DFT results

Within HSE06 hybrid DFT, SrLaAlTiO₆ in R3, rhombohedral is found to have a calculated E_g^dir of 4.67 eV and a calculated band gap with SOC of 4.61 eV.
Within HSE06+D3, Si₄BiAsH₄ in R3m, rhombohedral is found to have a calculated E_g^dir of 1.92 eV, a calculated band gap with SOC of 1.29 eV, a crystallographic density D_x of 3.66 g/cm³ and an energy relative to competing phases of 126 meV per atom.